DFT results

At the LAK ΔSCF on r²SCAN geometries level, an O atom (bonded to 2 Zr at 2.10 to 2.43 Å and 2 Hf at 2.13 to 2.33 Å; 4.0 Å into the orthorhombic Hf0.5Zr0.5O2 from the electrode's outer plane that the polarization points away from) in a stack of orthorhombic Hf0.5Zr0.5O2 thin film between (111)-oriented TiN electrodes, with 5.6 additional oxygen atoms per square nanometer (remark: atoms' shifts narrowly missed their lab check; one small model of the interface; the oxide has a head-to-head domain wall; the shift's zero is unsure by a few tenths of an eV) shows an O 1s core-level shift relative to the mean binding energy in orthorhombic Hf0.5Zr0.5O2 3 to 5.5 Å from the metal of -0.17 eV.
According to r²SCAN ΔSCF, an O atom (neighbours Ga at 1.84 Å (which has 4 O), Ga at 1.96 Å (5 O), Zn at 2.02 Å (4 O); 1.92 Å from the defect) at an O vacancy (charge +2; the missing O was bonded to 2 Ga and 1 Zn; nearest metals Ga at 1.9 Å, Ga at 2.0 Å, Zn at 2.2 Å, Zn at 3.1 Å and Ga at 3.2 Å) in amorphous Ga-Zn oxide (Ga:Zn = 1:1) (remark: not checked against measurements; a learned potential made the glass; without the cell's charged background, about 0.2 eV higher per unit of positive charge) has an O 1s BE shift vs. mean O BE of the defect-free film of 0.25 eV.
According to LAK ΔSCF on r²SCAN geometries, an O atom (neighbours Ga at 1.82 Å (which has 4 O), Zn at 1.94 Å (3 O), Zn at 1.96 Å (4 O); 2.62 Å from the defect) at interstitial H (charge -1; as H on metal; nearest metals Zn at 1.7 Å, Zn at 1.8 Å, Zn at 2.9 Å, In at 3.0 Å and Ga at 3.6 Å) in amorphous InGaZnO4 with a low mass density of 5.24 g cm⁻³ (remark: not checked against measurements; a learned potential made the glass; usually not the lowest form at this charge; includes a lasting rearrangement of the glass; without the cell's charged background, about 0.2 eV higher per unit of positive charge) has an O 1s BE shift vs. mean O BE of the defect-free film of -0.71 eV.
According to LAK ΔSCF on r²SCAN geometries, an O atom (neighbours In at 2.04 Å (which has 5 O), In at 2.09 Å (6 O), In at 2.20 Å (6 O); 2.33 Å from the defect) at interstitial H (charge -1; as H on metal; nearest metals In at 1.8 Å, In at 2.3 Å, In at 2.5 Å, In at 2.5 Å and In at 3.2 Å) in In2O3 with an amorphous structure (remark: not checked against measurements; a learned potential made the glass; usually not the lowest form at this charge; without the cell's charged background, about 0.2 eV higher per unit of positive charge) has an O 1s BE shift vs. mean O BE of the defect-free film of -0.59 eV.
According to HSE06 ΔSCF on r²SCAN+rVV10 geometries, an O atom (in a molecule with no bond to the surface; bonded to C and Si; one of 3 alike) of intact adsorbed (3-aminopropyl)triethoxysilane on amorphous SiO2 surface with Si-CH3 species at an areal density of 4.1 nm⁻² (adsorption density 0.69 nm⁻²) (remark: not checked against measurements; one small patch, and a learned potential made the glass) has a core-level O 1s binding-energy shift (relative to O bonded to C and Si in gaseous APTES) of -0.31 eV.
At the PBEsol ΔSCF on HSE06 geometries level, an O atom (bonded to 2 Ga at 1.88 to 2.13 Å, 1 Al at 1.94 Å and 1 In at 2.42 Å; 2.8 Å from the defect's centre; 0.2 Å into the amorphous InGa3Zn2O8 from the interface) at an O vacancy with added Cl (charge +1; 0.8 Å into the amorphous InGa3Zn2O8 from the interface) in a stack of a-Al2O3/a-InGa3Zn2O8 stack (remark: atoms' shifts narrowly missed their lab check; one small model of the interface) shows an O 1s CLS vs. mean BE inside defect-free a-InGa3Zn2O8 of 0.81 eV, an O 1s core-level shift in the initial-state approximation, relative to the average for atoms inside the amorphous InGa3Zn2O8 in the absence of the defect of 0.77 eV and a final-state relaxation component of the oxygen 1s photoemission shift from the average line inside the amorphous InGa3Zn2O8 before the defect is introduced of 0.04 eV.
At the HSE06 ΔSCF on r²SCAN geometries level, an O atom (neighbours Ga at 1.96 Å (which has 5 O), Ga at 2.10 Å (5 O), In at 2.22 Å (6 O)) in amorphous oxide with a metal composition of In:Ga:Zn = 4:2:3 (quenched structure 1, no defects) (remark: not checked against measurements; a learned potential made the glass) shows an O 1s BE shift vs. mean O BE of the defect-free film of -0.38 eV.
At the PBEsol ΔSCF on HSE06 geometries level, an O atom (bonded to 2 Al at 1.81 to 1.84 Å and 1 Hf at 2.10 Å; 0.5 Å into the amorphous HfO2 from the interface) in a stack of a-HfO2/a-Al2O3 stack (remark: atoms' shifts narrowly missed their lab check; one small model of the interface) shows a ΔBE(O 1s) vs. the amorphous HfO2 interior mean of 0.23 eV, an initial-state (IS) term of the O 1s core-level shift (CLS) with the mean line inside the amorphous HfO2 taken as zero of -0.36 eV and an electronic relaxation contribution to the O 1s BE shift from the average over interior oxygen atoms of the amorphous HfO2 of 0.59 eV.
At the HSE06 ΔSCF level, an O atom (bonded to 1 H at 0.98 Å, 1 Ga at 1.86 Å and 1 In at 2.10 Å; bonded to the added H; 1.3 Å into the amorphous InGaZnO4 from the interface) at an O vacancy with added 2 H (charge +4; 0.8 Å into the amorphous SiO2 from the interface) in a stack of amorphous SiO2 on amorphous InGaZnO4 (remark: atoms' shifts narrowly missed their lab check; one small model of the interface; includes a wider rearrangement of the stack; the passivant doesn't stay bonded at the defect) shows an O 1s chemical shift relative to the same atom in the absence of the defect of 2.81 eV.
At the HSE06 ΔSCF on r²SCAN geometries level, a P atom occupying a Si lattice site (PSi) in sinoite (Si2N2O) (charge -1, atom: O with 1 P at 1.61 Å and 1 Si at 1.65 Å, 1.6 Å from the defect) (remark: such values missed their lab check) shows a ΔBE(O 1s) vs. defect-free bulk of -0.57 eV.
At the PBEsol ΔSCF on r²SCAN geometries level, an O atom (bonded to 3 Hf at 2.04 to 2.13 Å; 2.6 Å from the defect's centre; 4.3 Å into the monoclinic HfO2(010) from the electrode's outer plane) at F on O's site (2.1 Å into the monoclinic HfO2(010) from the electrode's outer plane) in a stack of monoclinic HfO2(010) between TiN(001) electrodes (remark: atoms' shifts narrowly missed their lab check; one small model of the interface; the stack has a lower, rebuilt form; includes a wider rearrangement of the stack; atoms move off their sites; the shift's zero is unsure by a few tenths of an eV) shows an O 1s binding energy minus its mean over atoms 3 to 5.5 Å from the metal in monoclinic HfO2(010) without the defect of 0.18 eV, a frozen-orbital (initial-state) contribution to the O 1s BE shift relative to the mean line of defect-free monoclinic HfO2(010) at 3–5.5 Å from the metal of 0.12 eV and a core-hole screening contribution to the O 1s BE shift, referenced to the average over sites 3–5.5 Å from the metal in defect-free m-HfO2(010) of 0.06 eV.
According to LAK ΔSCF on r²SCAN geometries, an O atom (neighbours Zn at 1.91 Å (which has 4 O), In at 2.03 Å (4 O), In at 2.12 Å (5 O)) in amorphous In-Ga-Zn oxide (In:Ga:Zn = 3:1:2) (defect-free, quenched sample 3) (remark: not checked against measurements; a learned potential made the glass) has an O 1s BE shift vs. mean O BE of the defect-free film of -0.05 eV.
At the HSE06 ΔSCF on r²SCAN geometries level, an O atom (of a hydroxyl; neighbours Ga at 1.92 Å (which has 4 O), Ga at 1.93 Å (5 O); H at 0.968 Å; 0.97 Å from the defect) at interstitial H (charge +1; as a hydroxyl; nearest metals Ga at 2.5 Å, Ga at 2.6 Å, Ga at 2.9 Å, Ga at 3.0 Å and Ga at 3.3 Å) in Ga2O3 with an amorphous structure (remark: a learned potential made the glass; without the cell's charged background, about 0.2 eV higher per unit of positive charge) shows an O 1s BE shift vs. mean O BE of the defect-free film of 1.94 eV.
At the r²SCAN ΔSCF on r²SCAN+rVV10 geometries level, an O atom (in OH; bonded to H, and to Si of the surface; donating an H bond to N) of reacted H2O (split into OH (on Si) and H (on N)) on clean β-Si3N4(0001) slab (adsorption density 0.67 nm⁻²) (remark: not checked against measurements; the surface is metastable, as it has a lower form; other products may be lower) shows a ΔBE(O 1s) vs. gas-phase H2O (reference O bonded to 2 H) of -2.86 eV, an initial-state contribution to the oxygen 1s chemical shift from oxygen with 2 bonded hydrogen neighbours in H2O vapour of -0.12 eV and a final-state contribution to the O 1s core-level shift relative to O bonded to 2 H in gas-phase H2O of -2.74 eV.
According to HSE06 ΔSCF on r²SCAN geometries, an O atom (neighbours Ga at 1.85 Å (which has 4 O), Zn at 1.94 Å (4 O), Zn at 2.09 Å (4 O), Zn at 2.14 Å (2 O); 2.93 Å from the defect) at an O vacancy (charge 0; the missing O was bonded to 1 Ga and 2 Zn; nearest metals Zn at 1.3 Å, Ga at 1.8 Å, Zn at 2.8 Å, Ga at 3.0 Å and Zn at 3.1 Å) in amorphous Ga-Zn oxide (Ga:Zn = 2:1) (remark: not checked against measurements; a learned potential made the glass; includes a lasting rearrangement of the glass) has an O 1s BE shift vs. mean O BE of the defect-free film of 0.00 eV.
At the PBEsol ΔSCF on HSE06 geometries level, an O atom (bonded to 2 Si at 1.63 to 1.64 Å with an angle of 125°; 2.8 Å from the defect's centre; 0.6 Å into the amorphous SiO2 from the interface) at a C dangling bond (backed by three Si) with added F (charge 0; 0.2 Å into the 4H-SiC from the interface) in a stack of SiO2 layer on the 4H-SiC(11-20) surface (remark: atoms' shifts narrowly missed their lab check; one small model of the interface) shows an O 1s CLS vs. mean BE inside defect-free a-SiO2 of -0.98 eV, an O 1s core-level shift in the initial-state approximation, relative to the average for atoms inside the amorphous SiO2 in the absence of the defect of -0.13 eV and a final-state relaxation component of the oxygen 1s photoemission shift from the average line inside the amorphous SiO2 before the defect is introduced of -0.85 eV.
According to PBEsol ΔSCF on r²SCAN geometries, a F–Y defect pair (FO–YTi) in anatase TiO2 (charge 0, atom: O with 2 Ti at 1.91 to 1.92 Å and 1 Y at 2.23 Å, 2.2 Å from the defect) (remark: such values missed their lab check) has a ΔBE(O 1s) vs. defect-free bulk of -0.22 eV.
According to r²SCAN ΔSCF on r²SCAN+rVV10 geometries, an O atom (bonded to O, and to Al and Ni of the surface; one of 2 alike) of intact adsorbed O3 on clean NiAl(110) (adsorption density 1.08 nm⁻²) (remark: not checked against measurements; at best metastable, as a reacted form is lower) has an O 1s XPS chemical shift referenced to O bonded to O in gas-phase O3, with the work function of the surface without adsorbate added of -5.47 eV, an initial-state contribution to the O 1s core-level shift relative to O bonded to O in gas-phase O3 (work function of the adsorbate-free surface added) of -1.05 eV and a final-state contribution to the O 1s core-level shift relative to O bonded to O in gas-phase O3 after adding the work function of the adsorbate-free surface of -4.42 eV.
At the r²SCAN ΔSCF level, an O atom (neighbours Ga at 1.87 Å (which has 5 O), In at 2.09 Å (6 O), In at 2.19 Å (5 O)) in amorphous oxide with a metal composition of In:Ga:Zn = 10:1:1 (quenched structure 3, no defects) (remark: not checked against measurements; a learned potential made the glass) shows an O 1s BE shift vs. mean O BE of the defect-free film of 0.03 eV.
According to HSE06 ΔSCF, an O atom (bonded to 2 Si at 1.62 to 1.66 Å with an angle of 132°; 3.5 Å from the defect's centre; 1.2 Å into the amorphous SiO2 from the interface) at a Si dangling bond (backed by three Si, a model of the Pb1 centre) (charge -1; 0.5 Å into the Si from the interface) in a stack of atomistic model 4 of SiO2 on the (001) surface of silicon (remark: atoms' shifts narrowly missed their lab check; one small model of the interface) has an O 1s CLS vs. mean BE inside defect-free a-SiO2 of -1.34 eV.
At the RPBE ΔSCF on r²SCAN+rVV10 geometries level, an O atom (in CO; bonded to C) of the adsorbed product of the step Ru(dmbd)(CO)3 → Ru(dmbd)(CO)2* + CO* (dmbd = 2,3-dimethylbutadiene) on clean Pt(111) (adsorption density 0.94 nm⁻²) (remark: not checked against measurements; the program warned about the relaxation's electronic state; the product may have lower forms) shows an O 1s core-level shift relative to O bonded to C in gas-phase Ru(dmbd)(CO)3, with the work function of the adsorbate-free surface added of -3.04 eV.
According to HSE06 ΔSCF, an O atom (bonded to 2 Al at 1.79 to 1.82 Å and 1 Ga at 2.02 Å; 0.6 Å into the amorphous Al2O3 from the interface) in a stack of Al2O3 on (110)-oriented In0.5Ga0.5As (remark: atoms' shifts narrowly missed their lab check; one small model of the interface; the alloy is an ordered stand-in) has a ΔBE(O 1s) vs. the amorphous Al2O3 interior mean of -0.79 eV.
According to HSE06 ΔSCF on r²SCAN geometries, an O atom (neighbours Ga at 1.91 Å (which has 4 O), Zn at 2.04 Å (4 O), In at 2.14 Å (5 O), In at 2.21 Å (6 O); 3.8 Å from the defect) at an O vacancy (charge +2; the missing O was bonded to 2 In, 1 Ga and 1 Zn; nearest metals Ga at 2.3 Å, In at 2.3 Å, In at 2.5 Å, Zn at 2.7 Å and In at 3.6 Å) in amorphous oxide with a metal composition of In:Ga:Zn = 4:1:1 (remark: not checked against measurements; a learned potential made the glass; includes a lasting rearrangement of the glass; without the cell's charged background, about 0.2 eV higher per unit of positive charge) has an O 1s BE shift vs. mean O BE of the defect-free film of 0.74 eV.
According to r²SCAN ΔSCF, an O atom (neighbours Zn at 1.99 Å (which has 4 O), Zn at 1.99 Å (4 O), Ga at 2.05 Å (5 O), In at 2.10 Å (5 O)) in amorphous oxide with a metal composition of In:Ga:Zn = 5:1:3 (quenched structure 3, no defects) (remark: not checked against measurements; a learned potential made the glass) has an O 1s BE shift vs. mean O BE of the defect-free film of -0.05 eV.
At the PBEsol ΔSCF on HSE06 geometries level, an O atom (bonded to 1 Ga at 1.80 Å, 1 Zn at 1.95 Å and 1 In at 2.14 Å; 3.0 Å from the defect's centre; 1.7 Å into the amorphous In3GaZn2O8 from the interface) at an O vacancy with added F (charge +1; 0.6 Å into the amorphous In3GaZn2O8 from the interface) in a stack of amorphous HfO2 on amorphous In3GaZn2O8 (remark: atoms' shifts narrowly missed their lab check; one small model of the interface; includes a wider rearrangement of the stack) shows an O 1s CLS vs. mean BE inside defect-free a-In3GaZn2O8 of 0.28 eV, an O 1s core-level shift in the initial-state approximation, relative to the average for atoms inside the amorphous In3GaZn2O8 in the absence of the defect of 0.18 eV and a final-state relaxation component of the oxygen 1s photoemission shift from the average line inside the amorphous In3GaZn2O8 before the defect is introduced of 0.10 eV.
At the r²SCAN ΔSCF on HSE06 geometries level, an O atom (bonded to 3 Al at 1.74 to 1.91 Å; 2.8 Å from the defect's centre; 3.2 Å into the amorphous Al2O3 from the interface) at an O vacancy with added N (charge 0; spin moment 1 μB; 5.3 Å into the amorphous Al2O3 from the interface) in a stack of a-Al2O3/a-In3GaZn2O8 stack (remark: atoms' shifts narrowly missed their lab check; one small model of the interface; the mean of any spin-split line; includes this model's interface dipole) shows an O 1s CLS vs. mean BE inside defect-free a-In3GaZn2O8 of 0.56 eV.
According to HSE06 ΔSCF on r²SCAN geometries, an O atom (neighbours Ga at 1.86 Å (which has 4 O), Zn at 2.01 Å (3 O), Zn at 2.05 Å (4 O), Zn at 2.15 Å (4 O); 2.57 Å from the defect) at an O vacancy holding one H (charge -1; as H on metal; the missing O was bonded to 1 Ga and 3 Zn; nearest metals Zn at 1.5 Å, Zn at 1.6 Å, Zn at 1.8 Å, Zn at 2.0 Å and Zn at 3.3 Å) in amorphous Ga-Zn-O with Ga:Zn = 1:2 (remark: not checked against measurements; a learned potential made the glass; metals trap two of the electrons, and in HSE06 such forms are almost never as stable as charge +1; without the cell's charged background, about 0.2 eV higher per unit of positive charge) has an O 1s BE shift vs. mean O BE of the defect-free film of 0.14 eV.
According to HSE06 ΔSCF on r²SCAN geometries, an O atom (neighbours Zn at 2.00 Å (which has 4 O), Zn at 2.02 Å (5 O), In at 2.11 Å (6 O), In at 2.19 Å (6 O)) in amorphous In-Zn-O with In:Zn = 2:1 (quenched structure 1, no defects) (remark: not checked against measurements; a learned potential made the glass) has an O 1s BE shift vs. mean O BE of the defect-free film of -0.13 eV.
At the LAK ΔSCF on r²SCAN geometries level, an O atom (neighbours Ga at 2.03 Å (which has 5 O), In at 2.03 Å (4 O), In at 2.27 Å (5 O), In at 2.28 Å (5 O); 2.56 Å from the defect) at an O vacancy holding one H (charge +1; as H on metal; the missing O was bonded to 4 In; nearest metals In at 2.0 Å, In at 2.3 Å, In at 2.5 Å, In at 2.7 Å and In at 3.6 Å) in amorphous oxide with a metal composition of In:Ga:Zn = 2:1:1 (remark: not checked against measurements; a learned potential made the glass; without the cell's charged background, about 0.2 eV higher per unit of positive charge) shows an O 1s BE shift vs. mean O BE of the defect-free film of 0.54 eV.
At the r²SCAN ΔSCF level, an O–P defect pair (ON–PN) in alpha-GaN (charge +1, atom: O with 4 Ga at 2.01 to 2.03 Å, part of the defect) (remark: such values missed their lab check) shows an O 1s core-level shift with respect to O_N in the +1 charge state of -0.05 eV, an O 1s initial-state CLS vs. O_N (q = +1) of -0.03 eV and a final-state relaxation contribution to the O 1s BE shift (reference: O on the N sublattice at charge +1) of -0.02 eV.
According to HSE06 ΔSCF on r²SCAN+rVV10 geometries, an O atom (in ClMoO2; bonded to Mo; accepting an H bond from O; one of 2 alike) of the adsorbed product of the step O-H* + MoO2Cl2 → O-MoO2Cl* + HCl on hydroxylated rutile SnO2(110), with 4.7 terminal OH and 4.7 bridging OH per nm² (adsorption density 0.78 nm⁻²) (remark: not checked against measurements; the product may have lower forms) has an O 1s core-level shift with respect to Mo-bound O in gaseous MoO2Cl2 of -2.42 eV.
According to r²SCAN ΔSCF, an O atom (neighbours Ga at 1.80 Å (which has 4 O), Ga at 1.90 Å (5 O), In at 2.04 Å (5 O); 3.96 Å from the defect) at interstitial H (charge -1; as H on metal; nearest metals Ga at 1.7 Å, In at 1.7 Å, Ga at 2.6 Å, In at 2.9 Å and In at 3.4 Å) in amorphous In-Ga-O with In:Ga = 3:1 (remark: not checked against measurements; a learned potential made the glass; usually not the lowest form at this charge; includes a lasting rearrangement of the glass; without the cell's charged background, about 0.2 eV higher per unit of positive charge) has an O 1s BE shift vs. mean O BE of the defect-free film of 0.03 eV.